Calculations on substitutional S on the C site paired with a C interstitial in 4H-carborundum (4H polytype, charge +1, spin 1/2, on the hexagonal site of C, about C1 symmetry, nucleus: C with 4 Si at 1.86 to 1.89 Å, 2.69 Å from the atom with the most spin) with r2SCAN on HSE06 geometries (remark: in a test radical the isotropic part was over 25% off the all-electron value) yield an isotropic ¹³C hyperfine coupling constant of 27.0 MHz and an anisotropic ¹³C HFC A_aniso (A∥ = A_iso + 2A_aniso) of 3.14 MHz.